Zn at the Σ9 (114)[1-10] symmetric tilt grain boundary in bcc Mo (substituting for Mo, 4.75 solute atoms per nm²) was studied in PBEsol + Landauer transport (remark: the same calculation in r2SCAN missed its lab check on pure metals' clean boundaries; may not be converged), where its ΔγGB (specific resistance change from the clean GB) equals 0.117 fΩ m², its resistance–area product (RA) equals 0.956 fΩ m², its average reflection probability R equals 54.8 % and its ballistic Landauer conductance per unit area equals 0.5727 ×10¹⁵ S/m².